Computed values

Ti (P63/mmc), Ar trapped at a vacancy, vacancies in equilibrium, under 1 bar of Ar, if no compound forms
functional: PBEsol on rescaled r²SCAN geometries
remark: not checked against measurements
log₁₀ solubility of Ar (Ar/host atomic ratio) at 100 °C: -79.4
log₁₀ solubility of Ar (Ar/host atomic ratio) at 400 °C: -46.3
log₁₀ solubility of Ar (Ar/host atomic ratio) at 800 °C: -30.9

RuSi (Pm-3m), point defect Ar_i, Ar kicks one Si atom off its site and occupies it, Ar pressure of 1 bar, assuming no compound formation
functional: PBEsol on rescaled r²SCAN geometries
remark: not checked against measurements; the small cell strains the interstitial, raising its energy
log₁₀ solubility of Ar (Ar/host atomic ratio) at 100 °C: -184.4
log₁₀ solubility of Ar (Ar/host atomic ratio) at 400 °C: -104.9
log₁₀ solubility of Ar (Ar/host atomic ratio) at 800 °C: -68.0